TlAsTe2 (space group R3m), neutral Te vacancy (site 2 of 2), 28-atom cell, from the pure elements; SevenNet-l3i5 (machine-learned potential); defect formation energy 0.57 eV
Ta4B3Sn (space group P63/mmc); HSE03; density of states within about 0.4 eV of the Fermi level 0.214 states/eV per atom
ZrIBr2 (space group Amm2), Cl substituting for I, 1 in 8; MS1 (remark: doubtful: it includes the strain energy of another functional's geometry); substitution energy -0.98 eV
NaGeP (space group P63mc); r²SCAN-L; theoretical band gap 0.87 eV
ordered Cd0.75Zn0.25Te (space group Pm), Bi atom occupying a Cd lattice site (site 1 of 3), 1 in 12; HSE06 (remark: doubtful); substitution energy 2.65 eV
chalcopyrite CdGeAs2 (space group I-42d), Se substituting for Ge, 12.5% Se; PBEsol; theoretical gap between filled and empty levels 0.024 eV
tin arsenide, thin (100)-oriented layer, about 8 Å thick, with Pb for the outermost Sn; PBEsol; mean distance to the nearest neighbour 2.724 Å; height between the outermost atoms 6.121 Å; distance from a replaced site to the nearest atom of the rest of the film 2.884 Å
NiZrP2 (space group P4/nmm); PET-OMat-S (machine-learned potential); energy of formation -0.97 eV/atom